DFT results

According to optB88-vdW//rev-vdW-DF2, Ru(acac)2(CO)2 adsorbed on Ru(0001) precovered with 12.6 Si per nm² (1.59 nm² cell, acac: acetylacetonate) (remark: the same calculation in rev-vdW-DF2 missed its lab check on clean surfaces; the surface itself rearranges; an adsorbed state may be short-lived; the layer has a lower arrangement that the search missed; the search may have missed a lower arrangement of the layer) has an adsorption energy (negative values indicate binding) of -0.99 eV. At the HSE06-D3(BJ)//r2SCAN+rVV10 level, the reaction O-H* + O-BCl2* → (O)2BCl* + HCl (later ligand exchange; following O-H* + BCl3 → O-BCl2* + HCl; the grafted B is bonded to one O of the surface) on α-cristobalite SiO2(101) with 4.9 single silanols per nm² (1.63 nm² cell) (remark: not checked against measurements) shows a reaction energy to the separated products of 0.53 eV, a reaction energy with products still adsorbed of 0.14 eV and an energy of desorption of the gaseous product of 0.38 eV. According to r2SCAN meta-GGA, tetragonal (P42/nmc) ZrO2 with Ti on 37.5% of the cation sites (stress-free, one quasi-random Zr20Ti12O64 cell) (remark: not checked against measurements; the tetragonal cell is distorted, and is tetragonal only on average) has a short lattice constant of the pseudocubic cell of 4.970 Å, an intermediate axis length of the pseudocubic unit cell of 5.014 Å and a longest pseudocubic lattice constant of 5.291 Å. At the r2SCAN+rVV10 level, a 4-layer stack of InSe in AbbA CaaC AbbA BaaB stacking (sites lettered from the bottom, anions in capitals) (remark: not checked against measurements) shows a per-interface interlayer cohesive energy of 14.86 meV Å⁻², a Δφ (electrostatic potential in vacuum, above minus below) of -0.4 mV and an out-of-plane 2D polarization (positive upward) of -0.004 pC/m. According to r2SCAN meta-GGA, Mn hopping between interstitial positions in WC (tungsten carbide) (P-6m2, hexagonal) (remark: not checked against measurements) has a migration barrier within the (001) plane of 3.14 eV, an upper bound on the barrier to 3D long-range migration, E_m of 4.23 eV and a dissolution energy of Mn at the rate-limiting saddle point (reference: bulk manganese) of 10.02 eV. At the r2SCAN meta-GGA level, the Si-rich antiphase boundary on (0 0 1) with displacement vector 1/3[0 0 1] in C11b MoSi2 shows an excess volume per area (against the perfect crystal with as many atoms) of -0.23 Å, a minimum Si-Si distance of 2.42 Å, a nearest-neighbour Si–Mo spacing (minimum) of 2.55 Å and a minimum Mo-Mo distance of 3.20 Å. At the r2SCAN meta-GGA level, wurtzite AlN doped with 33.3% La on the cation sites ((0001) film at +3% biaxial strain, one quasi-random Al32La16N48 cell) (remark: not checked against measurements) shows a v_L along c at constant D of 6.99 km s⁻¹. At the r2SCAN ΔSCF on r2SCAN+rVV10 geometries level, a surface Mo atom (bonded to O and 10 Mo, and to F of the adsorbate; 1.1 Å below the adsorbate-free surface's top heavy atom; one of 4 alike) beside the adsorbed product of the step WF6 → WF5* + F* on Mo(110) with half a monolayer of O adsorbed at three-fold hollows in a (2×1) pattern (coverage 0.89 per nm²) (remark: its lab check passed, but had no case like this; the product may have lower forms) shows a Mo 3d5/2 core-level binding energy relative to E_F (calibrated against one experimental peak) of 228.10 eV, a Mo 3d5/2 binding energy shift relative to the substrate peak of 0.21 eV, a Mo 3d5/2 XPS shift due to initial-state effects, measured from the substrate's own peak of 0.34 eV and a final-state relaxation term in BE(Mo 3d5/2) − BE(substrate Mo 3d5/2) of -0.13 eV. At the r2SCAN+rVV10 with HSE06 band edges level, a Hf dopant on an As site in alpha-arsenic triselenide (on the 4e site with 3 Se neighbours at a mean 2.42 Å) (remark: a further charge may be stable; this method missed its lab check) shows a highest stable charge state of 1 e. According to r2SCAN meta-GGA, wurtzite AlN doped with 33.3% Lu on the cation sites ((0001) film at -3% biaxial strain, one quasi-random Al32Lu16N48 cell, single domain) (remark: the same calculation in r2SCAN+rVV10 missed its lab check) has a clamped-film piezoelectric coefficient d33,f along the film normal of 4.28 pm/V. According to r2SCAN ΔSCF on r2SCAN+rVV10 geometries, a surface N atom (bonded to 2 Si, and to Al of the adsorbate; 1.5 Å below the adsorbate-free surface's top heavy atom) beside the adsorbed product of the step N-AlMeCl* + NH3 → N-AlCl(NH2)* + CH4 (earlier: AlMe2Cl monomer binds at N-H and loses Me as CH4) on Si3N4(0001) (β phase, NH2: 6.0 nm⁻², NH: 6.0 nm⁻²) (coverage 0.67 per nm²) (remark: its lab check passed, but had no case like this; the product may have lower forms) has a N 1s binding energy (referenced to the vacuum level of the adsorbate-free surface, calibrated to one measured line) of 399.93 eV, a N 1s binding energy shift relative to the substrate peak of -0.49 eV, a N 1s XPS shift due to initial-state effects, measured from the substrate's own peak of -0.59 eV and a final-state relaxation term in BE(N 1s) − BE(substrate N 1s) of 0.10 eV. According to PBEsol on rescaled r2SCAN geometries, oxygen trapped by the cobalt vacancy in CoAl (cobalt aluminide) (Pm-3m, cubic) (remark: not checked against measurements; run without spin, though r2SCAN would give the crystal moments) has a base-10 logarithm of the number of vacancies per host atom needed to bind half of the oxygen atoms at 100 °C of -26.1, a base-10 logarithm of the number of vacancies per host atom needed to bind half of the oxygen atoms at 400 °C of -14.6 and a base-10 logarithm of the number of vacancies per host atom needed to bind half of the oxygen atoms at 800 °C of -9.2. According to HSE06 hybrid DFT, Mg on C's site in C (Fd-3m) (in its lowest form at each charge) has a defect level E(-1/-2) − E_v, hydrostatic strain with ΔV/V₀ = -1.5% of 2.972 eV, a defect level E(-1/-2) − E_v, hydrostatic strain with ΔV/V₀ = +1.5% of 2.941 eV, a charge transition level ε(-1/-2) relative to the VBM at -2% biaxial strain in the (001) plane, most favorable defect orientation of 2.893 eV, a charge transition level ε(-1/-2) relative to the VBM at +2% biaxial strain in the (001) plane, most favorable defect orientation of 2.703 eV, a thermodynamic transition level (-1/-2) relative to the valence band maximum, uniaxial stress along [110] giving -1% strain, energetically preferred orientation of 2.955 eV and a thermodynamic transition level (-1/-2) relative to the valence band maximum, uniaxial stress along [110] giving +1% strain, energetically preferred orientation of 2.913 eV. At the HSE06 hybrid DFT level, V_O defect in amorphous In-Ga-Zn oxide, In/Ga/Zn = 1/4/1 (174-atom sample no. 3) (remark: a learned potential made the glass; not checked against measurements; the RPA puts such levels lower in energy) shows a depth of the thermodynamic transition level ε(+2/0) below the CBM, using the most stable site for each charge of 0.15 eV. At the rev-vdW-DF2 level, CH3CN adsorbed on NiSi(111) exposing both Ni and Si atoms (remark: this method missed its lab check) shows an adsorption energy (negative values indicate binding) of -1.89 eV and a formation energy w.r.t. CH4(g) + NH3(g) + H2(g) of 1.52 eV. According to HSE06 hybrid DFT, a H dopant on an As site in ordered In0.75Al0.25As (P-43m, cubic) (an ordered alloy, with the pure elements as reservoirs) (remark: not checked against measurements) has an energy of defect formation with the Fermi level at the gap centre of 2.53 eV, an equilibrium charge state for a mid-gap Fermi level of 0.00 e, a defect formation energy at the valence band maximum (q = +2) of 1.55 eV and a defect formation energy at the valence band maximum (q = 0) of 2.53 eV. According to PBEsol ΔSCF on r2SCAN+rVV10 geometries, a C atom (bonded to 3 H and C; one of 2 alike) of intact adsorbed acetylacetone (enol) on clean (001)-oriented monoclinic HfO2 surface (coverage 0.95 per nm²) (remark: not checked against measurements; the surface is metastable, as it has a lower form; at best metastable, as a reacted form is lower; a bond of the surface opens) has a C 1s CLS (zero at C attached to 3 H and C in gas-phase acacH, with a heavy-atom bond length of 1.50 Å) of -0.78 eV. At the r2SCAN ΔSCF level, an O atom (neighbours Zn at 2.03 Å (which has 4 O), Zn at 2.06 Å (4 O), Zn at 2.11 Å (5 O), In at 2.38 Å (6 O)) in amorphous In-Zn-O with In:Zn = 1:2 (defect-free, quenched sample 1) (remark: not checked against measurements; a learned potential made the glass) shows an O 1s BE shift vs. mean O BE of the defect-free film of 0.07 eV. According to ωB97M-V/SMD//B3LYP-D4 with 12 explicit outer waters, [V(H2O)6]3+ in water (octahedral, triplet) has an average total charge on the outer waters (IAO analysis) of 1.01 e. According to r2SCAN+rVV10, a vacuum-separated Hf0.5Zr0.5O2 (001) slab containing 3 cation planes and constructed from the non-centrosymmetric orthorhombic structure (space group Pca2_1) (polar axis c, Hf and Zr in alternate planes, with 2 H2O taken up on each face and 1 × (H⁺ taken off on the positive face and H⁺ added on the negative face) per 26 Å² cell) (remark: not checked against measurements) has a surface stress along the 5.04 Å cell edge (tensile positive) of -0.09 N/m, a surface stress τ transverse to the 5.04 Å unit-cell edge (τ > 0 tensile) of -1.30 N/m and a shear surface stress along the 5.04 Å cell edge (absolute value) of 1.02 N/m. At the rev-vdW-DF2 level, cyclic CCCH2CHCCHCH2CH adsorbed on the Ir(111) surface (remark: this method missed its lab check) shows a formation energy referenced to gas-phase CH4 and H2 of 7.10 eV. According to RPBE on rescaled rev-vdW-DF2 geometries, Cl in place of one Al atom 4.7 Å below the Al-terminated θ-CuAl2(001) surface (remark: the same calculation in rev-vdW-DF2 missed its lab check on pure metals) has a ΔE for host + HCl(g) → host with Cl replacing one Al + ½ H2(g) + Al(s) of 2.21 eV. According to r2SCAN meta-GGA, LiTaO3 (lithium tantalate) (R3c, rhombohedral) (LiNbO3-type structure, in tension along [0001], other stresses relaxed) (remark: past the first instability in r2SCAN) has a min. phonon freq. (15% tensile strain, small-supercell q-points, excl. Γ acoustic modes, imaginary if < 0) of 2.39 THz and a min. phonon freq. (17.5% tensile strain, small-supercell q-points, excl. Γ acoustic modes, imaginary if < 0) of 1.85 THz. At the r2SCAN-D4//PBE0-D3(BJ) level, the gas-phase reaction BHI2 → BI + HI (remark: the same calculation in ωB97M-V missed its lab check on main-group barriers; the saddle lies below the separated products) shows an activation enthalpy at 298 K (one step) of 345.5 kJ/mol.